compound & case & functional & remark & result \\
\hline
bare Mo(110) surface & S atom (bonded to 2 C, and to Mo of the surface) of intact adsorbed thiophene, adsorption density 0.89 nm⁻² & r2SCAN ΔSCF on r2SCAN+rVV10 geometries & its lab check passed, but had no case like this; at best metastable, as a reacted form is lower & sulfur 2p3/2 electron binding energy below the Fermi level after calibration against a single experimental peak 163.18 eV \\
transfer of one H atom from adsorbed Cp to the Ru(0001) surface to leave adsorbed cyclo[CCHCHCHCH] & - & RPBE//rev-vdW-DF2 & not checked against measurements & energy change of the surface reaction, each species adsorbed on its own 0.40 eV \\
Co_1 on Cu(100) & - & RPBE & the same calculation in r2SCAN+rVV10 missed its lab check on barriers & minimum activation energy for surface diffusion by hopping 0.573 eV; adatom–surface atom exchange barrier, E_ex 0.712 eV \\
GaN & Ru replacing Ga, spin magnetic moments of 3 and 4 μB in charge states 0 and -1, respectively, metastable in charge state 0 & DFT-r2SCAN & a lower electronic state was found; the spin is unsure & mass-weighted lattice relaxation ΔQ between the 0 and -1 charge states 3.44 amu^½ Å; largest single-atom relaxation between charge states 0 and -1 0.26 Å \\
amorphous In-Ga-Zn oxide (In:Ga:Zn = 4:2:3) & In atom (bonded to 6 O; 3.87 Å from the defect) at an O vacancy holding one H (charge +1; as H on metal; the missing O was bonded to 3 In; nearest metals In at 2.1 Å, In at 2.2 Å, In at 2.4 Å, In at 3.1 Å and In at 3.2 Å) & DFT-r2SCAN & such values missed their lab check, which had only other elements; a learned potential made the glass & C_Q(¹¹⁵In) -286 MHz; η (EFG) 0.72 \\
clean TiN(100) surface & C atom (in C8H10O2Ru; bonded to O and Ru; C-O 1.20 Å, C-Ru 1.84 Å) of the adsorbed product of the step Ru(dmbd)(CO)3 → Ru(dmbd)(CO)2* + CO* (dmbd = 2,3-dimethylbutadiene), adsorption density 0.86 nm⁻² & RPBE ΔSCF on r2SCAN+rVV10 geometries & not checked against measurements; the product may have lower forms & C 1s core-level shift (work function of the adsorbate-free surface added) with respect to C bound to O and Ru in gaseous Ru(dmbd)(CO)3 -4.48 eV \\
amorphous phase of In-Ga-Zn-O with 1:3:6 cation stoichiometry & Zn atom (bonded to 4 O; 3.25 Å from the defect) at an O vacancy holding one H (charge +1; as H on metal; the missing O was bonded to 2 In, 1 Ga and 1 Zn; nearest metals In at 1.8 Å, Zn at 2.2 Å, Ga at 2.2 Å, In at 2.5 Å and Zn at 3.4 Å) & LAK on r2SCAN geometries & such values missed their lab check; a learned potential made the glass; includes a lasting rearrangement of the glass & QCC C_Q for Zn-67 23.1 MHz \\
the reaction CHNH* → CNH* + H* on Si-terminated TaSi2(10-12) & - & RPBE//rev-vdW-DF2 & the surface itself rearranges & E_TS − E_IS, with the adsorbed reactant as initial state 1.16 eV \\
Cu substituting for Zr in amorphous Cu50Zr50 & site-averaged & DFT-r2SCAN & a learned potential made the glass & Bader effective charge of Cu, positive for electron loss -0.47 e; Bader atomic volume of Cu 16.5 Å^3; μ(Cu) 0.0 μ_B; nearest-neighbor distance of Cu 2.58 Å \\
non-crystalline InGaZnO4 formed by cooling at 3 kelvin per picosecond & Ga atom (neighbours O at 1.79, 1.84, 1.87 and 1.89 Å; nearest metal Zn at 2.90 Å; 4.47 Å from the defect) at an O vacancy (charge +1; the missing O was bonded to 1 Ga and 2 Zn; nearest metals Ga at 1.8 Å, Zn at 2.1 Å, Zn at 2.1 Å, Zn at 3.2 Å and Zn at 3.5 Å) & DFT-r2SCAN & a learned potential made the glass; this form is never the stable one in HSE06 & s contribution to the local spin moment in the PAW sphere 0.004 electrons; n_p↑ − n_p↓ within the atomic PAW sphere 0.004 electrons; l = 2 spin population in the atom's PAW augmentation sphere 0.001 electrons \\
(010)-oriented 180° domain boundary in polar orthorhombic ZrO2, space group Pca2_1 & tetragonal pattern retained, polar layers in registry, -3% biaxial strain perpendicular to the polar axis & DFT-r2SCAN & not checked against measurements; the wall didn't survive in r2SCAN+rVV10 & domain wall energy per unit area 337.4 mJ/m²; domain-wall migration barrier for a one-step shift of the whole wall, with O staying in its cation tetrahedron 28.5 mJ/m² \\
one Pt atom on free-standing monolayer 1H-MoSe2 with a vacancy of one Mo and three of its Se neighbours (cut from the upper face) & where it lands from above & r2SCAN+rVV10 & - & Bader effective charge of Pt, positive for electron loss -0.38 e; atomic moment of platinum by Hirshfeld analysis 0.00 μ_B; net magnetic moment (spin) 0 μ_B; d_min(Pt–Se) 2.41 Å; d_min(Pt–Mo) 2.95 Å \\
dissociative electron capture by gaseous GaF3 to give GaF2 + F⁻ & - & B2GP-PLYP-D3(BJ)//ωB97X-D3(BJ) & not checked against measurements & reaction threshold energy from thermochemistry at 0 K 1.78 eV \\
pristine W(110) & one impact of a neutral 5 eV F atom, launched straight down at a 0 K slab, toward a spot 0.1 Å from the highest W atom, on a line 0.10 Å from a top W and 1.48 Å from another W 2.1 Å below the top, depths counted down from the highest host atom, negative values lying above it & r2SCAN molecular dynamics & the total energy wasn't well conserved; one trajectory, not a mean & lattice kinetic energy of the slab at time 1.1 fs 0.00 eV; lattice kinetic energy of the slab at time 8.3 fs 0.01 eV; lattice kinetic energy of the slab at time 14.9 fs 0.05 eV; lattice kinetic energy of the slab at time 21.4 fs 0.30 eV; lattice kinetic energy of the slab at time 26.1 fs 1.72 eV; lattice kinetic energy of the slab at time 33.5 fs 1.59 eV \\
a free-standing (010) film of 6 cation layers cut from polar orthorhombic (Pca21) Hf0.5Zr0.5O2 & polar axis c, Hf and Zr in alternate planes, with 2 × (O added as a peroxide) on each face per 27 Å² cell & r2SCAN+rVV10 & not checked against measurements & relative polar displacement (film center/bulk, along P_bulk) 99 %; magnitude of the in-plane cation–anion polar displacement at the film center 0.286 Å; out-of-plane cation–anion polar displacement magnitude δ_⊥ at the film center 0.000 Å \\
MAX-phase V2GaC & - & r2SCAN + Boltzmann transport & this method missed its lab check & electrical resistivity due to phonon scattering at 373 K, current along a 23.5 uOhm cm; c-axis phonon-limited resistivity at 373 K 56.8 uOhm cm; directionally averaged electron-phonon resistivity at 373 K 29.2 uOhm cm \\
amorphous In-Ga-Zn oxide (In:Ga:Zn = 2:1:1) & O atom (bonded to 2 In and 1 Ga; 2.74 Å from the defect) at an O vacancy holding one H (charge -1; as H on metal; the missing O was bonded to 1 Ga and 2 Zn; nearest metals Zn at 1.6 Å, Ga at 1.6 Å, Zn at 2.2 Å, Zn at 2.6 Å and In at 3.3 Å) & HSE06 on r2SCAN geometries & such values missed their lab check; a learned potential made the glass; the structure isn't a minimum in HSE06; it may ionize in a larger cell; metals trap two of the electrons, and in HSE06 such forms are almost never as stable as charge +1 & ¹⁷O quadrupolar coupling constant C_Q 6.48 MHz \\
amorphous SiO_x (x = 1.5) in a supercell of composition Si44O66 & reaction Si-O + H2O → Si-OH + H-O of one molecule with one Si-O bond, site selected as typical, Si–O distance 1.6 Å, first shell of 4 O for the attacked Si and 2 Si for the leaving O, Si–O–Si = 156° & PBE0-D3(BJ) on r2SCAN+rVV10 geometries & barely checked against measurements; the glass is a bond-switching model; probably about 0.2 eV too low, to judge by coupled cluster on molecules; the attacked bond doesn't fully break; a higher saddle may lie on the way & TS energy (relative to the isolated molecule and bare glass) 1.44 eV; activation barrier ΔE‡ referenced to the molecule's most stable precursor state at the bond 1.32 eV \\
B-O bond-breaking step in wet etching of B2O3 (modeled by the B(OH)2-OB(OH)2 cluster) by liquid water & +3 explicit H2O, pure H2O, associative & PBE0-D3(BJ)/SMD//B3LYP-D4 & this method missed its lab check & G(reactant complex) − G(separated reactants) at 25 °C 6.5 kJ/mol; G(TS1) − G(separated reactants) for B–O formation at 25 °C 41.5 kJ/mol; relative free energy ΔG of the adduct IM1 at 25 °C (separated reactants taken as zero) 31.4 kJ/mol; G(INT2, adduct) − G(separated reactants) at 25 °C 40.7 kJ/mol; relative Gibbs energy of intermediate 3 (adduct, 25 °C, separated reactants = 0) 45.9 kJ/mol; relative Gibbs energy of TS4 (B-O bond breaking, 25 °C, separated reactants set to zero) 47.9 kJ/mol \\
an isolated pair of neutral Cs and Pt atoms & lowest electronic state found, relative to the separate atoms & scalar-relativistic LDA & not checked against measurements & interaction energy at a separation of 0.4 Å 8974.9 eV; interaction energy at a separation of 0.45 Å 6264.2 eV; interaction energy at a separation of 0.5 Å 4527.4 eV; interaction energy at a separation of 0.6 Å 2520.6 eV; interaction energy at a separation of 0.7 Å 1452.7 eV; interaction energy at a separation of 0.8 Å 871.4 eV \\
(0001)-oriented α-Al2O3 with its surface hydroxylated to 15.3 bridging OH per nm² & Hf atom (in C6H17HfN2O; bonded to O and 2 N, and to 3 O of the surface) of the adsorbed product of the step O-Hf(NEtMe)3* + H2O → O-Hf(NEtMe)2(OH)* + HNEtMe (earlier: Hf(NEtMe)4 binds at O-H and loses NEtMe as HNEtMe), adsorption density 0.73 nm⁻² & r2SCAN ΔSCF on r2SCAN+rVV10 geometries & its lab check passed, but had no case like this; its calibration, in a metal, may not carry over; the product may have lower forms; less sure for a transition metal in a compound & Hf 4f7/2 core-electron binding energy (CEBE) from the adsorbate-free substrate's vacuum level on a scale anchored to one measured line 19.52 eV \\
the gas-phase reaction La(OMe)3 → La(OMe)2 + OMe & - & PBE0-D3(BJ) & not checked against measurements & bond dissociation energy at 298 K (as an enthalpy) 424.0 kJ/mol; reaction entropy ΔS_r (298 K, 1 bar) 143 J/(mol K) \\
dissociation of SiCl2N(C(CH3)(NCH3))(CH3)* into Me-amd* and SiCl2* on Ru/Si-terminated RuSi(110) (CsCl structure) & Me-amd: N,N'-dimethylacetamidinate & harmonic transition-state theory on optB88-vdW//rev-vdW-DF2 & the same calculation in rev-vdW-DF2 missed its lab check on barriers & log10(k_1/s⁻¹), forward step, T = 200 °C 8.2; log10(k_1/s⁻¹), forward step, T = 300 °C 9.0; log10(k_1/s⁻¹), forward step, T = 400 °C 9.5 \\
monoclinic HfO2 & Si–vacancy defect pair (Si_Hf–V_Hf), at the global minimum of its migration energy profile & DFT-r2SCAN & a rival form or path lies close; an unsure charge correction; not checked against measurements & relaxation volume of the defect with charge -4, electron chemical potential at the VBM 12.4 Å^3; relaxation volume (charge state -4, electron reservoir at the CBM) 8.9 Å^3 \\